Simulation summary

compound, symmetry, system, theory, result
NbRu2Al, Fm-3m, "+1.5% biaxial strain in the (001) plane, other dimensions held", rev-vdW-DF2, lowest q = 0 optical phonon frequency ν_opt (minus sign if imaginary) 184.8 cm-1
monoclinic TiSnS2Se2, "Pm, no. 6", at 2 GPa, r2SCAN+D3(BJ), mean atomic volume 21.7 Å³/atom